| crystal | symmetry | case | method | E_g (RPBE) [eV] |
|---|---|---|---|---|
| MnNi5 | Cmmm | compare: mixture | RPBE | 0.00 |